When the neutral point defect V_Ge in Si3CGe2 in I-4m2, tetragonal (supercell of 30 atoms) is calculated with DFT (LDA) (remark: doubtful), the D(E) averaged from about 0.4 eV below to about 0.4 eV above E_F is 0.075 states/eV per atom.
When Ir2RhCo9 in P-62m, hexagonal is calculated with DFT-PBE, the D(E) averaged from about 0.4 eV below to about 0.4 eV above E_F is 1.142 states/eV per atom, the degree of spin polarisation around E_F is -29.87 %, the maximum local spin moment is 1.733 Bohr magnetons and the excess enthalpy over a mechanical mixture of P-6m2 IrCo3 and P-6m2 RhCo3 is -2.725 meV per atom.
When the neutral point defect V_Al (site 2 of 4) in Ti2NbAl9 in P-1, triclinic (supercell of 24 atoms) is calculated with revPBE, the D(E) averaged from about 0.4 eV below to about 0.4 eV above E_F is 0.530 states/eV per atom.
When delta-Al3Ni2 is calculated with DFT-PBEsol, the D(E) averaged from about 0.4 eV below to about 0.4 eV above E_F is 0.297 states/eV per atom.
When NbWSSe3 in P3m1 is calculated with MS2 (remark: doubtful), the D(E) averaged from about 0.4 eV below to about 0.4 eV above E_F is 0.407 states/eV per atom.
We ran DFT-PBEsol on C15 HfNi2 in Fd-3m and found that its D(E) averaged from about 0.4 eV below to about 0.4 eV above E_F is 0.745 states/eV per atom.
When the point defect Lu_Zr in ZrMoS4 in Pmmn, orthorhombic (1 in every 4 substituted) is calculated with DFT-PBEsol, the D(E) averaged from about 0.4 eV below to about 0.4 eV above E_F is 0.571 states/eV per atom.
When the neutral point defect V_La (12-fold site) in La8Te in P-62m, hexagonal (supercell of 27 atoms) is calculated with DFT-PBEsol, the D(E) averaged from about 0.4 eV below to about 0.4 eV above E_F is 1.427 states/eV per atom.
We ran DFT-PBEsol on the neutral point defect Nb_Ta (site 1 of 2) in ordered Ta0.75Nb0.25C in Cmmm, orthorhombic (supercell of 32 atoms) and found that its D(E) averaged from about 0.4 eV below to about 0.4 eV above E_F is 0.324 states/eV per atom.
We ran DFT-PBEsol on the point defect P_O in bismuth oxytelluride in I4/mmm, tetragonal (10% P doping) (remark: doubtful) and found that its D(E) averaged from about 0.4 eV below to about 0.4 eV above E_F is 0.190 states/eV per atom.
When Ga substituting for Si (site 1 of 3) in W3MoSi8 in C2/m (1 in 24) is calculated with DFT-r2SCAN, the D(E) averaged from about 0.4 eV below to about 0.4 eV above E_F is 0.136 states/eV per atom.
We ran AM05 on AuHO2 in Pmn21 and found that its D(E) averaged from about 0.4 eV below to about 0.4 eV above E_F is 0.396 states/eV per atom.